DFT results

LiNbO3-type lithium metatantalate, Hf_Ta center, each chemical potential set to the energy per atom of the pure element
functional: r2SCAN with HSE06 band edges
remark: not checked against measurements
formation energy with Fermi level in mid gap: -0.36 eV
most stable charge with Fermi level in mid gap: -1 e

tetragonal perovskite barium metatitanate, Zr_Ti center, each chemical potential set to the energy per atom of the pure element
functional: rev-vdW-DF2 with HSE06 band edges
remark: the perfect host is probably unstable at 0 K; not checked against measurements
formation energy with Fermi level in mid gap: -0.67 eV
most stable charge with Fermi level in mid gap: 0.00 e

ferroelectric orthorhombic hafnium(IV) oxide, C_i center, each chemical potential set to the energy per atom of the pure element
functional: r2SCAN with HSE06 band edges
remark: a lower state may be missing; not checked against measurements
formation energy with Fermi level in mid gap: 5.90 eV
most stable charge with Fermi level in mid gap: 2 e

tetragonal rutile tin(IV) oxide, Mn_Sn center, each chemical potential set to the energy per atom of the pure element
functional: r2SCAN with HSE06 band edges
remark: not checked against measurements
formation energy with Fermi level in mid gap: 0.05 eV
most stable charge with Fermi level in mid gap: 0.00 e

γ-indium(II) selenide in R3m, As_Se center, substitutional 3a site bonded to 3 In, mean bond length at the site 2.65 Å, atoms exchanged with the pure elemental phases
functional: rev-vdW-DF2 with HSE06 band edges
remark: not checked against measurements
formation energy with Fermi level in mid gap: 1.24 eV
most stable charge with Fermi level in mid gap: -1 e

magnesium aluminium oxide spinel in Fd-3m, Cu_Al center, each chemical potential set to the energy per atom of the pure element
functional: DFT-HSE06
remark: not checked against measurements
formation energy with Fermi level in mid gap: 6.41 eV
most stable charge with Fermi level in mid gap: -1 e
formation energy with Fermi level at valence band top (charge +1): 6.47 eV
formation energy with Fermi level at valence band top (charge 0): 7.10 eV
formation energy with Fermi level at valence band top (charge -1): 10.00 eV
formation energy with Fermi level at valence band top (charge -2): 15.51 eV

cubic diindium trioxide, Hf_In center, substitutional on Wyckoff site 24d with 6 oxygen atoms around it at a mean 2.19 Å, each species in equilibrium with its pure element
functional: rev-vdW-DF2 with HSE06 band edges
remark: not checked against measurements
formation energy with Fermi level in mid gap: -6.64 eV
most stable charge with Fermi level in mid gap: 1 e

Cu2O in Pn-3m, interstitial Ni, with the pure elements as reservoirs
functional: DFT-HSE06
remark: a lower state may be missing; a hybrid suits this metal reservoir poorly; not checked against measurements
formation energy with Fermi level in mid gap: 2.31 eV
most stable charge with Fermi level in mid gap: 1 e
formation energy with Fermi level at valence band top (charge +1): 1.30 eV
formation energy with Fermi level at valence band top (charge 0): 2.36 eV

CaF2 in Fm-3m, P on F's site, with the pure elements as reservoirs
functional: r2SCAN with HSE06 band edges
remark: not checked against measurements
formation energy with Fermi level in mid gap: 10.21 eV
most stable charge with Fermi level in mid gap: 1 e

cubic yttrium sesquioxide in Ia-3, Ar_i center, each chemical potential set to the energy per atom of the pure element
functional: DFT-HSE06
remark: a lower state may be missing; not checked against measurements
formation energy with Fermi level in mid gap: 4.41 eV
most stable charge with Fermi level in mid gap: 0.00 e
formation energy with Fermi level at valence band top (charge 0): 4.41 eV

4H-carborundum, Ta_C center, substitutional 2a site bonded to 4 Si, mean bond length at the site 1.89 Å, atoms exchanged with the pure elemental phases
functional: r2SCAN with HSE06 band edges
remark: not converged with the cell's size; not checked against measurements
formation energy with Fermi level in mid gap: 8.75 eV
most stable charge with Fermi level in mid gap: 1 e

CuAu-ordered GaAlAs2 in P-4m2, C on Ga's site, an ordered alloy, with the pure elements as reservoirs
functional: r2SCAN with HSE06 band edges
remark: not checked against measurements
formation energy with Fermi level in mid gap: 5.03 eV
most stable charge with Fermi level in mid gap: 1 e